DFT results

LiTaO₃ (Cmcm) by DFT (PBEsol) (remark: without LO-TO splitting) → top optical phonon 878 cm-1
Cd₄SSe₂Te (P3m1), -2% biaxial strain parallel to (0001) by DFT (PBEsol) (remark: without LO-TO splitting) → top optical phonon 276 cm-1